Q: What does HSE06 give for a Nb dopant on a Zr site (NbZr) in ZrTiPd2Cu2In2 (space group P-4m2, no. 115) (1 in 4)?
A: The near-Fermi-level density of states (DOS, window half-width ≈ 0.4 eV) is 0.287 states/eV per atom.

Task: estimate the r²SCAN result for IrNi6CuAg4 (space group Imm2).
Answer: magnetic moment per atom 0.35 μB per atom

Q: What does r2SCAN+rVV10 give for a neutral C interstitial defect (C_i) in ScTaFe4 (space group F-43m, no. 216) (24-atom cell, from the pure elements) (remark: doubtful: it includes the strain energy of another functional's geometry)?
A: The formation energy is 0.99 eV.

Q: What does HSE06 give for Cd9SnSe8 (space group Cm, no. 8) (close pair)?
A: The theoretical widest gap in the density of states around EF is 0.518 eV and the theoretical E_LUMO − E_HOMO is 0.518 eV.

Task: estimate the r²SCAN result for Ba3Cu3Si2 (space group R-3m, no. 166).
Answer: lattice parameter a 5.808 Å and c 20.35 Å

Task: estimate the MS1 result for La8Ge3Se5 (space group R-3m, no. 166).
Answer: near-Fermi-level density of states (DOS, window half-width ≈ 0.4 eV) 0.293 states/eV per atom

Q: What does HSE06 give for the (100) BaCaCdSb2 surface (space group Cmc21, no. 36) (9.4 Å film)?
A: The CBM depth below vacuum is 2.80 eV.

Task: estimate the r2SCAN+D3(BJ) result for Ba6RuOsN6O (space group R3, no. 146) (remark: doubtful: the cell isn't fully relaxed).
Answer: near-Fermi-level density of states (DOS, window half-width ≈ 0.4 eV) 0.307 states/eV per atom, spin polarisation near the Fermi level 78.60 %, maximum spin magnetic moment on a single atom 0.733 μ_B and ΔE_mix vs. R-3 Ba6Os2N6O and R-3 Ba6Ru2N6O -3.225 meV/atom